Simulation summary

We ran r²SCAN on an O atom (bonded to 3 Ga; 3.39 Å from the defect) at interstitial H (charge -1; as H on metal; nearest metals Ga at 1.5 Å, Ga at 2.6 Å, Ga at 2.8 Å, Ga at 3.1 Å and Zn at 3.1 Å) in amorphous Ga-Zn oxide (Ga:Zn = 2:1) (remark: such values missed their lab check; a learned potential made the glass; usually not the lowest form at this charge; includes a lasting rearrangement of the glass) and found that its ¹⁷O NMR quadrupolar coupling parameter C_Q is 4.98 MHz and its EFG asymmetry parameter η is 0.37. We ran r²SCAN on cleavage through a sheet of Zn on Ru sites in the (0001) plane of Ru (P63/mmc) (3.95 Zn per nm² or 1 per 4 primitive cells of the plane, neutral cell, cut between atomic planes 2.13 Å apart) (remark: r2SCAN probably overstates the clean faces' magnetism) and found that its normal traction T_n at rigid opening δ = 0.25 Å is 28.6 GPa, its normal traction T_n at rigid opening δ = 0.45 Å is 33.8 GPa, its normal traction T_n at rigid opening δ = 0.55 Å is 34.3 GPa, its normal traction T_n at rigid opening δ = 0.65 Å is 33.8 GPa, its normal traction T_n at rigid opening δ = 0.9 Å is 29.6 GPa and its normal traction T_n at rigid opening δ = 1.4 Å is 18.5 GPa. We ran r²SCAN on Rh migration by the vacancy mechanism in TiAl3 (I4/mmm) (starting from Rh on Al's site and a vacancy of Al, whose lowest pair has Rh moved to Ti's site) (remark: this method missed its lab check) and found that its activation energy of diffusion at a fixed vacancy concentration is 0.93 eV. When a C atom (bonded to 2 C and 2 Co) of intact adsorbed dicobalt hexacarbonyl tert-butylacetylene on fluorinated monoclinic HfO2(-111) with a surface F density of 18.3 × 10¹⁴ cm⁻² (θ = 0.76 nm⁻²) is calculated with r2SCAN ΔSCF on r2SCAN+rVV10 geometries (remark: not checked against measurements; the surface is metastable, as it has a lower form; a bond of the surface opens; less sure, as electrons probably drifted into a level that the hole pulls down), the core-level C 1s binding-energy shift (relative to C bonded to 2 C and 2 Co in gaseous CCTBA) is 0.14 eV and the final-state (screening) part of the C 1s shift (relative to C bonded to 2 C and 2 Co in gaseous CCTBA) is -0.74 eV. When cobalt at the coincidence-lattice interface of iridium (111) with the nitrogen-terminated (0001) face of WC-type TaN (1 solute per 1.02 nm², 16:13 surface unit cell match, twist angle 13.9°, TaN strain 2.7% and 2.7%) is calculated with r²SCAN (remark: not checked against measurements; an idealized interface, with no sites tried inside the TaN), the min E_seg vs. substitutional solute in bulk Ir (E_seg < 0: segregation favored) is -0.58 eV. When an N atom (in C8H23N4Ta; bonded to 2 C and Ta) of the adsorbed product of the step O-Ta(NMe2)4* + H → O-Ta(NMe2)3(NMeCH2)* + H2 (earlier: Ta(NMe2)5 binds at O-H and loses NMe2 as HNMe2) on (101) face of alpha-cristobalite SiO2 carrying 4.9 hydroxyls per square nanometre as single silanols (θ = 0.61 nm⁻²) is calculated with r2SCAN on r2SCAN+rVV10 geometries (remark: the product may have lower forms), the ground-state Bader charge of N is -1.32 e, the net Bader charge of the core-ionized nitrogen atom, core-hole charge included is -1.25 e and the screening electrons gained by the adsorbate with the core hole (Bader count, which overstates charge transfer) is 0.14. We ran r²SCAN on W diffusing by the vacancy mechanism in platinum dialuminide (Fm-3m, cubic) (at an Al lattice site with a paired Al vacancy, rich limits bounded by the pure elements or by spontaneously forming vacancies, no competing compounds included) (remark: this method missed its lab check; diffusion in real samples may be far faster) and found that its activation energy of diffusion with equilibrium vacancies, Pt-rich is 2.69 eV and its activation energy of diffusion with equilibrium vacancies, Al-rich is 4.14 eV. When oxygen interstitial near the heterointerface of an amorphous SiO2 film on amorphous InGaZnO4 (within amorphous SiO2, 1.8 Å off interface 1, attached to 2 Si in charge state q = +2, to 2 Si in charge state q = -2) is calculated with HSE (remark: one site in one model; a metastable level; includes a wider rearrangement of the stack; the defect moves or rebonds away from this site; not converged with the cell's size; an unsure charge correction; its depth differs with its charge; this method missed its lab check), the defect level (+2/+1) above E_V of a-InGaZnO4 is 1.41 eV, the (+2/+1) charge transition level below the CBM of amorphous InGaZnO4 is 1.22 eV, the defect level (+2/+1) above E_V of a-SiO2 is 1.91 eV and the (+2/+1) charge transition level below the CBM of amorphous SiO2 is 5.56 eV. When the recoil ejection of GeHSiF3 from the surface of (100) face of Si0.5Ge0.5, 2×1 reconstructed and covered with one hydrogen per dimer atom, after gaining 3.3 HF units per square nanometer (whole GeHSiF3 group kicked along the outward surface normal, 2 Ge–Ge bonds to the surface, group's Ge atom 3.13 Å below the topmost atom, 1.22 nm² cell, 0 K) is calculated with RPBE on r2SCAN geometries (remark: not checked against measurements), the unrelaxed binding energy of GeHSiF3 (cost of removal as a neutral unit, all atoms fixed) is 3.21 eV. When the reaction Si-H + CH3OH → Si-OCH3 + H2 of one molecule with one Si-H bond in a-Si:H with C_H = 10 at.% (simulation cell: H12Si108) (one 1.49 Å bond picked to give a low product, attacked Si with 1 H + 3 Si and leaving H with 1 Si) is calculated with r2SCAN on r2SCAN+rVV10 geometries (remark: not checked against measurements; a learned potential made the glass; some cells of the glass have a lower form), the energy of the pre-reaction complex relative to the gas-phase molecule and the bare glass is 0.19 eV. We ran r2SCAN ΔSCF on the H-Al pair (H_{i}–Al_{Ge}) in alpha-quartz germanium dioxide (P3_121, trigonal) (charge 0, atom: Al with 4 O at 1.71 to 1.89 Å, part of the defect) (remark: such values missed their lab check, which had only other elements) and found that its Al 2p XPS chemical shift vs. Al on the Ge site (q = -1) is 1.36 eV, its initial-state component of the Al 2p XPS chemical shift, referenced to aluminum substituting for germanium in the -1 charge state is 1.32 eV and its final-state contribution to the Al 2p core-level shift relative to Al on the Ge site in charge state -1 is 0.04 eV. We ran r²SCAN on a free-standing (11-20) nanofilm (thickness 1.07 nm) of IrAl3 (P6_3/mmc, hexagonal) (thickness of 5 atomic planes) and found that its electronic density of states at the Fermi energy, N(E_F) is 0.209 states/(eV atom).